Computed values

| Crystal | Symmetry | System | Functional | Remark | Result |
|---|---|---|---|---|---|
| TaWRh₄Ni₂ | Amm2 | - | PET-OMat-S (machine-learned potential) | - | V/N 13.8 Å³/atom |
| Sr2YRuO6 | C2/m | - | SevenNet-0 (machine-learned potential) | - | K0 136 GPa |
| CsVAs₂O₇ | C2 | ε_biax = +4.5% in the (010) plane, all other strains zero | PBEsol | - | maximum site-projected spin moment 1.385 Bohr magnetons; E(ε) − E(0) 14.31 meV/atom; direction-averaged in-plane stress σip (positive for tension) 2.676 GPa |
| S | Pm-3m | at 1.5 GPa | WC | doubtful | average Fermi velocity 15.16 10⁵ m/s |